crystal, symmetry, system, functional, result
Ge₂Si (100) surface, C2/m, H-terminated 5.9 Å slab, PBE, calculated minimum direct band gap 1.494 eV
ScGaAlN₃ (112̄0) surface, P3m1, slab thickness = 6.4 Å, PBEsol, VBM depth below vacuum 4.69 eV